* rock-salt InSe (space group Fm-3m), +0.75% biaxial strain in the (001) plane: HSE06 (remark: without LO-TO splitting) highest phonon wavenumber at q = 0 (without LO–TO splitting) 102 1/cm; vs lab value: unstrained InSe (γ (3R), R3m): highest zone-centre phonon = 225 cm⁻¹ (single crystal, A1 nonpolar mode, Raman scattering)